Calculated properties

According to transition-state theory on rev-vdW-DF2//r²SCAN+rVV10, the reaction Ru(tmm)(CO)3 → C7H5O3Ru* + H* (by C-H scission; Ru(tmm)(CO)3 = tricarbonyl(trimethylenemethane)ruthenium) at a full inhibitor layer of 1,2,4-triazole (bound by triazole → C2H3N3*; 3.8 per nm²), less one molecule per cell, on bare Ru(0001) slab (10 Pa gas pressure, 1.57 nm² cell) (remark: not checked against measurements; from a constrained structure, not a true saddle; the inhibitors move aside, over an unknown barrier; the top may be a constrained point on the way into the layer; with estimated vibrations) has a log10 of the rate constant of the reaction from the adsorbed state in s⁻¹ (250 °C) of 12.8, a log10 of the reverse rate constant in s⁻¹ (250 °C) of 3.7 and a log10 of the reaction probability per collision (250 °C) of -0.1.
According to r²SCAN ΔSCF, an In atom (neighbours O at 1.99, 2.03, 2.07 and 2.14 Å; nearest metal Ga at 2.89 Å) in amorphous InGaZnO4 of low density (4.75 g/cm³) (defect-free, quenched sample 7) (remark: not checked against measurements; a learned potential made the glass) has a core-level In 3d binding-energy shift (relative to its element's mean in the defect-free film) of 0.37 eV.
At the r2SCAN level, an Mg atom occupying an Ti site in amorphous Ti42C17N41 (sample mean, one value per site) (remark: a learned potential made the glass) shows a Bader charge of Mg of 1.70 e, a Bader volume of Mg of 4.8 Å³, a magnetic moment of Mg of 0.0 μB and a distance from Mg to its nearest atom of 2.01 Å.
At the B2GP-PLYP-D3(BJ)//ωB97X-D3(BJ) level, gaseous GaH2(NHtBu) (name: (tert-butylamido)dihydridogallium) (remark: not checked against measurements; the ion is at best metastable) shows an adiabatic electron affinity of -0.14 eV and an anion vertical detachment energy of 0.65 eV.
According to transition-state theory on rev-vdW-DF2//r²SCAN+rVV10, the reaction OH* + HCOOH → O2CH* + H2O on non-crystalline Al2O3 with 7.2 surface OH groups per square nanometer (10 Pa gas pressure, 1.11 nm² cell) (remark: not checked against measurements; one patch of a glass that a learned potential made; other bonds change too; the slab has a lower form; with estimated vibrations) has a Arrhenius activation energy of desorption of the gaseous product (250 °C) of 0.95 eV and a log10 of the rate constant of desorption of the gaseous product in s⁻¹ (250 °C) of 7.4.
According to transition-state theory on rev-vdW-DF2//r²SCAN+rVV10, the reaction MoCl5 → MoCl4* + Cl* on bare W(110) slab (10 Pa gas pressure, 1.13 nm² cell) (remark: this method missed its lab check on sticking probabilities; a lower, reacted state exists; its electronic state is in doubt) has a Arrhenius activation energy of the reaction from the adsorbed state (250 °C) of 0.05 eV, a log10 of the rate constant of the reaction from the adsorbed state in s⁻¹ (250 °C) of 12.0, a log10 of the reverse rate constant in s⁻¹ (250 °C) of 10.8 and a log10 of the forward rate per site in s⁻¹, ignoring the reverse reaction (250 °C) of 4.1.
At the ωB97M-V//r²SCAN+rVV10 level, XeF2 adsorbed on Ge(100)-(2×1), with one Cl on each dimer atom (coverage 0.78 per nm², reacted: split into Xe (unbound) and 2 × F (on Ge), 2 Xe-F bonds opened) (remark: not checked against measurements; other products may be lower) shows a reactive adsorption energy from the gas (negative if exothermic) of -5.65 eV.
At the r²SCAN+rVV10//rev-vdW-DF2 level, the reaction Cu(hfac)2* → Cu(hfac)* + hfac* on Al-terminated θ-CuAl2(001) precovered with 15.9 Al per nm² (1.83 nm² cell, hfac: hexafluoroacetylacetonate) (remark: the same calculation in rev-vdW-DF2 missed its lab check on clean surfaces' barriers; it may split as it lands) shows an activation barrier from the adsorbed reactant of 0.12 eV.
At the transition-state theory on r²SCAN+rVV10 level, the reaction PH2* → PH* + H* (decomposition of an adsorbed fragment; the group's H moves to a surface As atom that is three or more bonds from its site, and its P atom bonds to a surface Ga atom that is two bonds from its site) at a threefold atom at the trench's edge and the dimer atom that it bears (Ga-PH2 and As-H) on otherwise clean (001) surface of GaAs in the β2(2×4) structure (2.55 nm² supercell) (remark: this method missed its lab check on barriers) shows a log10 of the rate constant of crossing the barrier in s⁻¹ (400 °C) of 4.7, a log10 of the rate constant of crossing the barrier in s⁻¹ (550 °C) of 6.0 and a log10 of the rate constant of crossing the barrier in s⁻¹ (700 °C) of 6.9.
According to harmonic transition-state theory on rev-vdW-DF2, the reaction SiFI2* → SiFI* + I* on Si-terminated tetragonal MoSi2(112) (remark: this method missed its lab check on barriers) has a log10 of the forward rate constant in s⁻¹ (200 °C) of 12.0, a log10 of the forward rate constant in s⁻¹ (300 °C) of 12.1, a log10 of the forward rate constant in s⁻¹ (400 °C) of 12.2 and a log10 of the backward rate constant in s⁻¹ (300 °C, per site at unit coverages) of 9.5.
According to a collision-limit estimate on PBE0-D3(BJ), the gas-phase reaction GaCl2(NMe2) → GaCl(NMe2) + Cl (remark: not checked against measurements) has a log10 of an upper bound on the high-pressure rate constant in s⁻¹ (200 °C) of -28.8, a log10 of an upper bound on the high-pressure rate constant in s⁻¹ (300 °C) of -20.8 and a log10 of an upper bound on the high-pressure rate constant in s⁻¹ (400 °C) of -15.2.
According to optB88-vdW on rev-vdW-DF2 geometries, an ordered monolayer of the phosphonic acid C8H19O3P (R-PO(OH)2 → RPO3H* + ½ H2, R = octyl) on bare Mo(110) (4.09 molecules per nm², 2 per cell) (remark: not checked against measurements; noisy by about 0.05 eV) has a work function of the uncoated surface of 4.86 eV.